{"compound": "RuOCl2", "space_group": "Immm", "method": "rVV10", "DOS near E_F (about ±0.2 eV) [states/eV per atom]": 0.264, "mean carrier speed at the Fermi energy [10⁵ m/s]": 6.773}
{"compound": "rutile VO₂", "system": "[110] axis strained uniaxially by +1.5%", "method": "HSEsol", "largest single-site spin moment (m_max) [Bohr magnetons]": 1.030}
{"compound": "Al₂Ga₂NSb₃", "space_group": "C2, no. 5", "method": "TM", "remark": "doubtful: the cell isn't fully relaxed", "formation energy per atom [eV atom⁻¹]": -0.14}
{"compound": "Fe₄MoTa", "space_group": "P-3m1, no. 164", "method": "GAM", "DOS near E_F (about ±0.4 eV) [states/eV per atom]": 0.976, "spin polarization near the Fermi level [%]": 5.60, "largest single-site spin moment (m_max) [Bohr magnetons]": 2.705}
{"compound": "Zn₃RuMg₄", "space_group": "P4/mmm, no. 123", "method": "r2SCAN", "crystallographic density D_x [g/cm^3]": 4.908, "mean nearest-neighbor separation [angstrom]": 2.760, "a-axis lattice constant [angstrom]": 3.303, "unit-cell parameter c [angstrom]": 12.24, "Zn-site bond distance averaged over the first neighbor shell [angstrom]": 2.957}
{"compound": "AlCoCr₆", "space_group": "P4/mmm, no. 123", "method": "SevenNet-l3i5 (machine-learned potential)", "lowest optical-branch frequency at the BZ center (negative for an imaginary mode) [1/cm]": 36.83}
{"compound": "Pb₂ZnBeAs₄", "space_group": "I-42m, no. 121", "system": "with the lattice vectors of BeZnSn₂As₄", "method": "PBEsol", "DOS near E_F (about ±0.2 eV) [states/eV per atom]": 0.080}
{"compound": "PbFeRuZr", "space_group": "F-43m, no. 216", "method": "optPBE-vdW", "theoretical VBM–CBM gap [eV]": 0.00}
{"compound": "CaSiSe₃", "space_group": "Pm-3m, no. 221", "method": "r2SCAN", "average volume per atom [Å³/atom]": 23.4}
{"compound": "MgAgZn2Se4", "space_group": "Ama2", "method": "PBEsol", "Debye temperature Θ_D from the average sound velocity [K]": 193.8}
{"compound": "CF₅NS₂", "space_group": "P-1, no. 2", "method": "HSE06+D3", "remark": "doubtful", "harmonic mean of the directional hole effective masses [m0]": 6.397}
{"compound": "Al₆PSb₅", "space_group": "Pmmm, no. 47", "method": "LDA", "DOS near E_F (about ±0.4 eV) [states/eV per atom]": 0.489}